Simulation summary

crystal	symmetry	functional	computed HOMO-LUMO energy gap ΔEHL [eV]
MgSrCa₂Si₂	No. 14	PBEsol	0.088